Computed values

Crystal  Theory  Remark  Result
C45H33Si22 glass (mass density 2.221 g cm⁻³)  r²SCAN+rVV10  a learned potential made the glass  elastic modulus (E) 165 GPa; average distance between bonded atoms 1.805 angstrom; per-atom formation energy 0.113 eV per atom; hydrostatic stress (compression positive) 3.1 GPa
Si93O7 glass (mass density 2.423 g cm⁻³)  r²SCAN+rVV10  a learned potential made the glass  elastic modulus (E) 117 GPa; average distance between bonded atoms 2.292 angstrom; per-atom formation energy -0.0244 eV per atom; hydrostatic stress (compression positive) 2.5 GPa
C0.75H0.25 glass (mass density 2.070 g cm⁻³)  r²SCAN+rVV10  a learned potential made the glass  elastic modulus (E) 213 GPa; mean coordination number (MCN) 3.24; average distance between bonded atoms 1.447 angstrom; per-atom formation energy 0.317 eV per atom; hydrostatic stress (compression positive) 3.1 GPa
B20C45N9Si26 glass (mass density 2.850 g cm⁻³)  r²SCAN+rVV10  a learned potential made the glass  elastic modulus (E) 307 GPa; mean coordination number (MCN) 3.74; average distance between bonded atoms 1.734 angstrom; per-atom formation energy 0.105 eV per atom; hydrostatic stress (compression positive) 3.0 GPa